Simulation summary

Calculations on V_Si near the SiO2/4H-SiC(1-100) interface (depth 1.1 Å on the 4H-SiC side of interface 2, 3C+1O coordination) with HSE06 (remark: one site in one model; the defect moves or rebonds away from this site; this method missed its lab check) yield a disproportionation energy U_eff for 2 D^q → D^(q+1) + D^(q−1), q = +1 of 0.45 eV.